1L WSe₂ covered by amorphous HfO₂, Se atom (bonded to 3 W at 2.51 to 2.52 Å; 3.1 Å from the defect's centre; 1.6 Å into the monolayer WSe2 from the interface) at an O dangling bond (backed by two Hf) with F in place of the O (charge 0; 1.4 Å into the amorphous HfO2 from the interface) in a stack / PBEsol ΔSCF on HSE06+D3(BJ) geometries (remark: atoms' shifts narrowly missed their lab check; one small model of the interface) / Se 3d core-level shift relative to the same atom in the defect-free structure -0.21 eV / Se 3d initial-state shift referenced to the same atom without the defect -0.19 eV / final-state component of the Se 3d CLS vs. the same atom in the defect-free cell -0.02 eV
isolated Pt adatom on Al(110) / transition-state theory on PBEsol with r²SCAN+rVV10's prefactor (remark: the same calculation in r2SCAN+rVV10 missed its lab check on barriers; the adatom is metastable, as it's lower once it enters or rearranges the surface) / surface-diffusion hop rate per path, second-lowest-barrier direction, 25 °C 3.4e-18 s⁻¹ / surface-diffusion hop rate per path, second-lowest-barrier direction, 100 °C 3.2e-12 s⁻¹ / surface-diffusion hop rate per path, second-lowest-barrier direction, 250 °C 2.1e-05 s⁻¹ / surface-diffusion hop rate per path, second-lowest-barrier direction, 400 °C 0.13 s⁻¹
HfO₄Zr [Pc], Sr_Hf-C_O complex, polar orthorhombic phase, Hf and Zr in alternate (001) planes, charge +1, spin 1/2, on the O site with 2 Hf and 2 Zr at a mean 2.19 Å, about C1 symmetry, nucleus: O with 1 C at 1.39 Å, 2 Hf at 2.18 to 2.34 Å and 1 Zr at 2.31 Å, 1.39 Å from the atom with the most spin / HSE (remark: this charge is never the stable one) / local p-channel spin population (PAW-sphere projection) 0.055 electrons
amorphous Ga-Zn oxide (Ga:Zn = 1:1), O atom (bonded to 1 Ga and 3 Zn; 3.34 Å from the defect) at interstitial H (charge -1; as a hydroxyl; nearest metals Ga at 2.5 Å, Zn at 2.6 Å, Zn at 2.8 Å, Zn at 2.8 Å and Ga at 3.1 Å) / r²SCAN (remark: not checked against measurements; a learned potential made the glass; metals trap two of the electrons; includes a lasting rearrangement of the glass; without the cell's charged background, about 0.2 eV higher per unit of positive charge; with the core hole its sign may differ) / initial-state contribution to the O 1s binding energy shift from the average over O atoms in the defect-free film 0.12 eV / O 1s binding energy shift in the initial-state approximation, relative to the same atom without the defect -0.32 eV